Mg3Rh3In (R-3m), (01-12) surface / DFT (r2SCAN) / E_surf: 1.61 J/m^2
Y₃NiRh₂ (Pnma) / DFT (r2SCAN) / net spin moment: 0.00 Bohr magnetons per atom
Hg2W3MoSe6S2 (P-3m1), temperature: 600, bands: hse06, carriers: electrons, doping: 19 / perturbation theory (r²SCAN) / optical dielectric constant (AMSET input): 13.9
In₄S₃ (Cmc2₁), temperature: 600, bands: hse06, carriers: holes, doping: 19 / strained cells' stresses (r²SCAN+rVV10) / longitudinal modulus used as AMSET input: 59 GPa
FeCo10B3 (Fm-3m) / DFT-PBEsol / mean current spin polarization ⟨P⟩ (e-ph scattering only): 80 % / largest phonon-limited transport spin polarisation along any direction: 80 % / magnitude of the mean phonon-limited current spin polarization: 80 % / intrinsic (phonon-limited) resistivity along the easy transport direction at 300 K: 39.12 μΩ·cm
Zr4Mo (P-1) / DFT (r2SCAN) / ratio of the two largest principal plasma energies (smaller/larger): 0.93 / solar absorption efficiency of a flat surface: 36 % / daylight transmittance at a film thickness of 10 nm: 23 % / plasmonic quality factor −ε1/ε2 at 633 nm: 0.19 / optical reflectance for 633 nm light: 58 % / polarization-dependent reflectance difference (633 nm): 6 points
Cu₄B₉Se₉ (P1̄) / r²SCANh / calculated lowest direct bandgap: 2.03 eV / mass per unit volume: 3.88 g/cm³ / energy relative to competing phases: 4 meV atom⁻¹
PdCrNbO₆ (P4̄2₁m) / DFT (r2SCAN) / shear modulus G: 92 GPa / Young modulus: 242 GPa
Hf₄NbPtBi₂ (I4/mcm) / DFT (r2SCAN) / mass per unit volume: 14.01 g/cm³ / energy relative to competing phases: 42 meV atom⁻¹ / cohesive energy Ec: 5.71 eV atom⁻¹ / density of states at the Fermi level: 0.70 per eV per atom
SnSb₂F₁₂ (Pa3̄) / DFT (r2SCAN) / ¹¹⁹Sn QS: 0.23 mm/s
Bi₃As (R3̄m) / r²SCAN, intrinsic part, bands filled at 300 K / collinear spin Hall conductivity from r2SCAN with spins parallel to the spin current: 177 ħ/e S/cm / r2SCAN SHC: 909 ħ/e S/cm
FeGeO₃(OH) (Pm) / r²SCAN+U / calculated lowest direct bandgap: 2.69 eV / calculated SOC-corrected band gap: 2.68 eV
Sr4Dy4AgCu2AuTe6Se6 (Pm) / r²SCAN+rVV10 / ΔHf: -1.59 eV atom⁻¹
InAl₂Sb₃ (001) (P4̄m2) / r²SCAN+rVV10 / E_surf: 0.74 J/m^2
Lu3GeS2 (Immm), (105) surface / DFT (r2SCAN) / vacuum work function: 2.85 eV
In₃Se₄ (R3̄m) / DFT (r2SCAN) / net spin moment: 0.00 Bohr magnetons per atom
Cu₂ZnSiTe₄ (I4̄2m) / HSE06+D3 / optical permittivity ε_opt: 9.01 / lowest optical phonon frequency ω_opt(Γ): 52 cm^-1 / highest zone-centre phonon wavenumber with the longitudinal-optical (LO) correction: 391 cm^-1
murdochite-type Mg₆MnO₈, temperature: 300 / Boltzmann equation in the hybrid HSE06 (remark: without scattering by spins) / directionally averaged HSE06 κL at 300 K: 15.4 W/(m K) / lattice thermal conductivity along the least conductive direction at 300 K (BTE, HSE06): 15.38 W/(m K) / highest-to-lowest directional ratio of lattice thermal conductivity κl at 300 K obtained by solving the BTE with HSE06: 1.00
Rb₂Pd₃Te₄ (Fmmm), temperature: 300 / DFT (r2SCAN) / c-axis lattice thermal conductivity at 300 K from the Boltzmann transport equation with r2SCAN: 0.24 W/(m K)
AuI (F4̄3m) / r²SCAN+rVV10 / mass per unit volume: 8.17 g/cm³ / energy relative to competing phases: 196 meV atom⁻¹ / cohesive energy Ec: 2.47 eV atom⁻¹ / density of states at the Fermi level: 0.00 per eV per atom; vs lab value: AuI (P42/ncm): density = 8.25 g/cm³ (293 K, pycnometry), cohesive energy = 117.4 kcal/mol (298 K)
SrCd₂Sb₂ (P3̄m1) / HSE06 with spin-orbit coupling / HSE06+SOC band gap: 0.40 eV / E_inv (HSE06, negative for inverted bands): 0.45 eV
Bi₂SbAs (R3m) / r²SCAN+rVV10 / mass per unit volume: 8.37 g/cm³ / energy relative to competing phases: 18 meV atom⁻¹ / cohesive energy Ec: 2.75 eV atom⁻¹ / density of states at the Fermi level: 0.02 per eV per atom
LaPtGe₂ (130) (Immm) / DFT (r2SCAN) / vacuum work function: 3.58 eV
Be₂TeSe (I4̄2d), temperature: 300 / r²SCAN+rVV10 / largest eigenvalue of κ_lat (r2SCAN, phonon BTE, T = 300 K): 44.75 W/(m K) / κL (avg., isotopically pure, 300 K, r2SCAN-BTE): 70.39 W/(m K) / 4-phonon to total scattering rate ratio for heat-carrying modes (phonon BTE, r2SCAN, 300 K): 6.1 % / phonon mean free path at 50% cumulative lattice thermal conductivity at 300 K (BTE, r2SCAN): 161.5 nm / κ_lat along the a axis at 300 K from the phonon Boltzmann equation in r2SCAN: 44.20 W/(m K) / BTE-calculated b-direction phonon thermal conductivity κph at 300 K in r2SCAN: 44.20 W/(m K)